First-principles data

- Fe2Pt2PdMn3 (C2/m): SOGGA density of states within about 0.4 eV of the Fermi level 1.310 states/eV per atom, spin polarisation near the Fermi level -7.06 %, largest spin moment on one atom 3.233 μB
- C11b AlCr₂, Cr-site Zn, 1 out of 18: DFT (r2SCAN) density of states within about 0.4 eV of the Fermi level 0.688 states/eV per atom
- NbRb₂Cl₆ (No. 225), Cl-site I, 1 out of 24: rVV10 density of states within about 0.4 eV of the Fermi level 0.795 states/eV per atom
- RuB2 (Pmmn), Si substituting for Ru, 25% Si: rSCAN density of states within about 0.4 eV of the Fermi level 0.318 states/eV per atom
- ZrHf₄CN₄ (No. 107), N-site As (site 1 of 4), 1 out of 20: DFT (PBEsol) density of states within about 0.4 eV of the Fermi level 0.267 states/eV per atom
- SnTaHfS₆ (No. 156): optB88-vdW density of states within about 0.4 eV of the Fermi level 0.243 states/eV per atom
- LaSc2Ga2 (I4/mmm), Nb substituting for Sc, 1 in 10: r2SCAN+SOC density of states within about 0.4 eV of the Fermi level 0.885 states/eV per atom
- BiGaZr₆ (No. 200), Zr-site Hf, 1 out of 24: DFT (PBEsol) density of states within about 0.4 eV of the Fermi level 1.206 states/eV per atom
- L12 Cu₃Pd, Pd-site Nb, 1 out of 8: DFT (r2SCAN) density of states within about 0.4 eV of the Fermi level 0.417 states/eV per atom
- AuPtSc (No. 107), Sc-site Ti, 11.1% Ti doping: r2SCAN+D3(BJ) density of states within about 0.4 eV of the Fermi level 0.430 states/eV per atom
- Bi₃Au₃Ba (No. 176), neutral vacancy on the Bi sublattice, 28-atom supercell: r2SCAN+D3(BJ)-ATM density of states within about 0.4 eV of the Fermi level 0.364 states/eV per atom
- In₂PSb (No. 164), neutral vacancy on the Sb sublattice (site 1 of 2), 36-atom supercell: v2-sregTM density of states within about 0.4 eV of the Fermi level 0.384 states/eV per atom